Computed values

Task: estimate the DFT (PBEsol) result for GaPdBa(110) in P2_13 (9.6 Å thin film).
Answer: E_vac − EF 2.4 eV

Q: What does r2SCAN meta-GGA give for AlPt5(100) in C2/m (22.9 Å thin film)?
A: The E_vac − EF is 5.3 eV.

Task: estimate the MVS result for GaNiV4(100) in Cmmm (3.9 Å thin film).
Answer: E_vac − EF 4.5 eV

Q: What does DFT (PBEsol) give for Cr7Nb6(10-11) in R-3m (8.3 Å thin film)?
A: The E_vac − EF is 4.0 eV.

Q: What does DFT (PBEsol) give for NiTaSi(10-11) in R-3m (6.6 Å thin film)?
A: The E_vac − EF is 4.8 eV.

Task: estimate the DFT (PBEsol) result for InZn2Au2(101) in I4/mmm (10.7 Å thin film).
Answer: E_vac − EF 4.3 eV

Task: estimate the HSE06 hybrid DFT result for the (101) surface of Sr3Au2Sn in P4/mmm (7.2 Å film).
Answer: E_vac − EF 3.0 eV

Q: What does optB86b-vdW give for Ga2Au2Y(100) in P4/nmm (10.6 Å thin film)?
A: The E_vac − EF is 4.6 eV.

Task: estimate the DFT (PBEsol) result for a (110) slab of VS (vanadium(II) sulfide) in Pnma (5.5 Å thin film).
Answer: E_vac − EF 4.2 eV

Q: What does DFT (PBEsol) give for the (110) surface of Co4Ni in I4/m (11.6 Å film)?
A: The E_vac − EF is 4.4 eV.

Task: estimate the HSE06 hybrid DFT result for the (10-10) surface of RhPdAs in P-62m (16.7 Å film).
Answer: E_vac − EF 4.7 eV

Task: estimate the r2SCAN meta-GGA result for In3Ag8(100) in C2/m (9.0 Å thin film).
Answer: E_vac − EF 4.1 eV

Q: What does optB88-vdW give for a slab model of the (11-20) surface of AlSr (approx. thickness 9 Å, Sn instead of the outermost Al)?
A: The E_vac − EF is 3.4 eV.

Task: estimate the r2SCAN meta-GGA result for a (111) film of SrTl3 (about 8 Å thick, with Ca for the outermost Sr).
Answer: E_vac − EF 3.5 eV

Q: What does r2SCAN+D3(BJ) give for CuGeP2(110) in I-42d (5.6 Å thin film)?
A: The E_vac − EF is 5.4 eV.

Task: estimate the DFT (PBEsol) result for Ga4Ca(010) in C2/m (12.1 Å thin film).
Answer: E_vac − EF 4.0 eV

Task: estimate the DFT (PBEsol) result for Sc3SiSe(100) in P2_1/m (14.9 Å thin film).
Answer: E_vac − EF 3.1 eV

Task: estimate the HSE06 hybrid DFT result for the (100) surface of FePd2Ni5 in I4/mmm (3.6 Å film).
Answer: E_vac − EF 4.5 eV

Q: What does r2SCAN meta-GGA give for Sn3Au3CuIn2(11-20) in P3m1 (6.9 Å thin film)?
A: The E_vac − EF is 4.4 eV.

Task: estimate the r2SCAN meta-GGA result for Mo3VNb(001) in Cmcm (4.4 Å thin film).
Answer: E_vac − EF 4.5 eV

Task: estimate the MS-PBEl result for TaTiC2(10-10) in P-3m1 (8.9 Å thin film).
Answer: E_vac − EF 4.0 eV

Task: estimate the DFT-LDA result for Zr5YN6(010) in C2/m (14.6 Å thin film).
Answer: E_vac − EF 3.2 eV

Q: What does HISS give for a 2D sheet of CuAgS6 in C2/m (2-layer slab)?
A: The E_vac − EF is 5.7 eV.

Q: What does DFT-LDA give for the (001) surface of Ba2MoO4 in I4/mmm (20.2 Å film)?
A: The E_vac − EF is 1.2 eV.